Computed values

At the r2SCAN+rVV10 level, one Cu atom on free-standing pristine monolayer 1H-WSe₂, at 6% biaxial tension (remark: this method missed its lab check) shows an E_sheet + E_free atom − E_sheet+atom at the most stable site of 1.89 eV, an energy at the penetration transition state, referenced to the free atom of -1.21 eV, an energy relative to bulk Cu at its deepest site of 2.25 eV and a transition-state energy for passing through the sheet, relative to bulk Cu of 2.92 eV.